{"compound": "MoP", "space_group": "P-6m2", "system": "Cr on Mo's site, rich limits set by the pure elements or spontaneous vacancies, ignoring other compounds", "method": "PBEsol on r2SCAN geometries", "remark": "not checked against measurements", "solution energy (Mo-rich, Cr from bulk Cr) [eV]": 0.55, "solution energy (P-rich, Cr from bulk Cr) [eV]": -0.97}
{"compound": "cubic Mo3Si", "space_group": "#223", "system": "V_Si–S complex, S neighboring 12 Mo, incl. Si vacancy formation, μ_S from H2S with H2 as product, μ_Si from pure Si", "method": "RPBE on rescaled r2SCAN geometries", "remark": "not checked against measurements", "solution energy (without zero-point energy) [eV]": 2.93, "solution energy (with zero-point energy from r2SCAN) [eV]": 2.83}
{"compound": "an extra In atom in amorphous ZrB2", "system": "relaxed from the largest voids, mean over sites", "method": "PBEsol on r2SCAN geometries", "remark": "not checked against measurements; a learned potential made the glass", "solution energy (against bulk In) [eV]": 1.78}
{"compound": "trigonal Nb2N", "space_group": "#162", "system": "F(i), lowest-energy site, F referenced to HF with H2 as by-product", "method": "r2SCAN+rVV10 on rescaled r2SCAN geometries", "remark": "not checked against measurements", "solution energy (without zero-point energy) [eV]": 1.87, "solution energy (with zero-point energy from r2SCAN) [eV]": 1.84}
{"compound": "IrO2", "space_group": "P42/mnm", "system": "Rh on Ir's site", "method": "r2SCAN", "remark": "not checked against measurements", "solution energy (against bulk Rh and bulk Ir) [eV]": -0.22}
{"compound": "RhSi", "space_group": "Pnma", "system": "W on Rh's site, rich limits set by the pure elements or spontaneous vacancies, ignoring other compounds", "method": "RPBE on r2SCAN geometries", "remark": "not checked against measurements", "solution energy (Rh-rich, W from bulk W) [eV]": 2.35, "solution energy (Si-rich, W from bulk W) [eV]": 0.77}
{"compound": "cubic NiSi2", "space_group": "#225", "system": "Mo(Si)", "method": "RPBE on r2SCAN geometries", "remark": "not checked against measurements", "solution energy (against bulk Mo and bulk Si) [eV]": 1.16}
{"compound": "ZrB2", "space_group": "P6/mmm", "system": "Li on Zr's site", "method": "optB86b-vdW on r2SCAN geometries", "remark": "not checked against measurements; may not be converged with the cell's size", "solution energy (against bulk Li and bulk Zr) [eV]": 3.07}
{"compound": "interstitial Rh in amorphous AlN", "system": "charge q = +2, EF − E_VBM = Eg/2, mean of the per-cell minimum-energy sites", "method": "r2SCAN", "remark": "not checked against measurements; a learned potential made the glass; charge or spin leaves the guest in some cells", "solution energy (against bulk Rh) [eV]": 3.47, "solution energy (against a free Rh atom) [eV]": -1.94}
{"compound": "cubic RhAl", "space_group": "#221", "system": "Mn(Rh), chemical-potential range limited by precipitation of the pure elements or by vacancies forming spontaneously, without other compounds as competing phases", "method": "PBEsol on r2SCAN geometries", "remark": "not checked against measurements", "solution energy (Rh-rich, Mn from bulk Mn) [eV]": 1.55, "solution energy (Al-rich, Mn from bulk Mn) [eV]": -0.39}
{"compound": "Ni3Si", "space_group": "Pm-3m", "system": "interstitial Mg", "method": "PBEsol on r2SCAN geometries", "remark": "not checked against measurements; it pushes an atom of Ni off its site", "solution energy (against bulk Mg) [eV]": 4.15}
{"compound": "an extra Ni atom in amorphous AlN", "system": "charge +1, Fermi level at mid-gap, mean over cells' lowest sites", "method": "r2SCAN+rVV10 on r2SCAN geometries", "remark": "not checked against measurements; a learned potential made the glass", "solution energy (against bulk Ni) [eV]": 1.27, "solution energy (against a free Ni atom) [eV]": -3.58}
{"compound": "cubic AuAl2", "space_group": "#225", "system": "Sb(Al), chemical-potential range limited by precipitation of the pure elements or by vacancies forming spontaneously, without other compounds as competing phases", "method": "r2SCAN", "remark": "not checked against measurements", "solution energy (Au-rich, Sb from bulk Sb) [eV]": 0.59, "solution energy (Al-rich, Sb from bulk Sb) [eV]": 1.32}
{"compound": "Ti2AlN", "space_group": "P63/mmc", "system": "interstitial Cl, most stable site, Cl next to 2 Ti and 3 Al, Cl taken from Cl2 gas", "method": "RPBE on rescaled r2SCAN geometries", "remark": "not checked against measurements", "solution energy (without zero-point energy) [eV]": 2.34, "solution energy (with zero-point energy from r2SCAN) [eV]": 2.38}
{"compound": "a-SiOₓ, x = 1.5, with a single Ag interstitial", "system": "total cell charge 0, mean over cells of the lowest-energy site", "method": "DD-PBE0 on r2SCAN geometries", "remark": "not checked against measurements; the glass is a bond-switching model; charge or spin leaves the guest in some cells", "solution energy (against a free Ag atom) [eV]": -0.01}
{"compound": "tetragonal Ta4N3", "space_group": "#139", "system": "Ca(Ta), ordered-vacancy NaCl-type structure, most stable of the symmetry-inequivalent sites", "method": "PBEsol on r2SCAN geometries", "remark": "not checked against measurements", "solution energy (against bulk Ca and bulk Ta) [eV]": 0.10}